First-principles data

Nb in Im-3m (in shear on (112) along [-1-11], other stresses relaxed) was studied in r2SCAN (remark: the structure may change to another form before the highest stress), where its shortest Nb-Nb distance (among the unstrained crystal's neighbours, at the highest stress) equals 2.72 Å and its longest Nb-Nb distance (among the unstrained crystal's neighbours, at the highest stress) equals 3.62 Å.